First-principles data

formula & method & smallest cross-interface atomic separation [Å] & interface dipole [eV] \\
\hline
film of cubic PtSn$_{2}$(110) on stannite Cu$_{2}$CdGeTe$_{4}$(001) & r2SCAN+rVV10 & 2.53 & -0.171 \\